- As₄BeGe₂Zn (space group I4̄, tetragonal): r²SCAN+D3(BJ)-ATM atomic volume 20.9 A^3/atom